Calculated properties

Within HSE06, ordered Zn0.2Cd0.8Se in I-4 is found to have a formation energy of -0.79 eV/atom.